| crystal | symmetry | case | functional | change in volume [%] |
|---|---|---|---|---|
| SrZrRu6Si4 | P6/mmm | under 4 GPa | PBEsol | -1.951 |
| V6As5P | P-62m | under 6 GPa | PBEsol | -3.693 |
| GaAlO3 | R-3 | under 12 GPa | PBE | -4.914 |
| Fe2Co2N | P4/mmm | under 10 GPa | PBE | -4.337 |
| Li2TaNbO6 | P4/m | under 8 GPa | PBEsol | -4.553 |
| CsNaPb2Br6 | P4/mmm | under 3 GPa | PBEsol | -10.88 |
| Cs2CdSeSO6 | R3m | under 3 GPa | r2SCAN | -6.082 |
| ZrTaWN3 | P3m1 | under 5 GPa | r2SCAN | -1.489 |
| GeBiInTe4 | I-4m2 | under 8 GPa | PBE | -14.03 |
| TiCu | P-6m2 | at 3 GPa | r2SCAN | -2.448 |
| Ba3SrH6N2Se12 | P-6 | under 4 GPa | r2SCAN | -11.07 |
| KNaTa2S6 | P4/mmm | at 8 GPa | PBEsol | -7.299 |
| InCuO | P4_322 | under 1.5 GPa | r2SCAN | -2.562 |
| Ge3SiC2 | P3m1 | under 1 GPa | r2SCAN+rVV10 | -1.458 |
| PbTiN2 | R-3m | under 6 GPa | PBE | -3.513 |
| HZO | R-3m | under 3 GPa | r2SCAN | -1.090 |
| ScGa3Al2N6 | P3m1 | at 8 GPa | PBE | -4.205 |
| WReO6 | P4/mmm | under 6 GPa | PBE | -2.382 |
| PbCdS2 | R3m | under 6 GPa | PBE | -11.71 |
| nickeline (NiAs) | P63/mmc | at 2.5 GPa | PBE | -1.821 |
| InTaO2 | R-3m | at 10 GPa | PBEsol | -15.17 |
| Ga4PBi2Sb | I-42m | under 1.5 GPa | PBEsol | -2.663 |
| Ga3AlAs4 | P3m1 | at 4 GPa | PBE | -5.364 |
| Nb2Ta3Ru3 | R-3m | under 12 GPa | PBE | -5.109 |